At the hybrid DFT (HSE06) level, the (11$\bar{2}$0) facet of MgInVCl$_{6}$ (P312) (film thickness 6.3 Å) shows an IP of 7.3 eV.
According to hybrid DFT (HSE06), Ti2Al3 (P4/m) has a density of states N(E) averaged over approximately E$_{F}$ ± 0.4 eV of 0.422 states/eV per atom.
According to SevenNet-0 (machine-learned potential), the (11$\bar{2}$0) facet of Ti$_{2}$In (P6$_{3}$/mmc) (film thickness 9.4 Å) has a surface formation energy of 1.4 J m⁻².
At the r2SCAN+D3(BJ) level, neutral H in an interstitial position in BaMg$_{2}$Ag$_{4}$ (I4/mmm) (28-atom host supercell) shows a density of states N(E) averaged over approximately E$_{F}$ ± 0.4 eV of 0.350 states/eV per atom.
According to r2SCAN+D3(BJ), a P-for-Bi substitution (3-fold site) in smirnite (Bi$_{2}$TeO$_{5}$) (substituted fraction x = 1/8) has a unit-cell edge length a of 11.63 angstrom, a cell parameter along the b axis of 16.12 angstrom, a c-axis lattice parameter of 5.502 angstrom, a doped-site bond distance d$_{avg}$, averaged over the 3 nearest neighbours of 1.641 angstrom and a lattice volume change on a per-atom basis of -1.643 %.
At the hybrid DFT (HSE06) level, the (100) facet of Ir$_{4}$Rh$_{5}$ (I4/mmm) (film thickness 8.1 Å) shows a vacuum work function of 4.4 eV.
According to HSE06+D3, SnSSe (C2/m) has a unit-cell edge length a of 25.84 angstrom, a cell parameter along the b axis of 3.733 angstrom, a c-axis lattice parameter of 6.451 angstrom, a theoretical density of 5.062 g/cm³, a nearest-neighbor distance averaged over all atoms of 2.608 angstrom and a β angle of the conventional unit cell of 104.3 °.
At the DFT (r2SCAN) level, LiSr$_{4}$TaNb$_{2}$O$_{12}$ (I4/mmm) shows a formation energy from the elements of -3.2 eV/atom.